First-principles data

Formula; Theory; Remark; Result
gas-phase reaction W(C6H6)(CO)3 → W(C6H6)(CO)2 + CO; ωB97M-V//PBE0-D3(BJ); "this method missed its lab check; a ground state's spin is unsure"; "bond strength as the dissociation enthalpy at T = 298 K 238.5 kJ/mol; reaction Gibbs free energy at 298 K and 1 bar 191 kJ/mol; reaction Gibbs free energy at 500 K and 1 bar 158 kJ/mol; reaction Gibbs free energy at 700 K and 1 bar 126 kJ/mol"
gas-phase reaction GeEtCl3 → GeCl3 + Et; r²SCAN-D4//PBE0-D3(BJ); -; bond strength as the dissociation enthalpy at T = 298 K 287.0 kJ/mol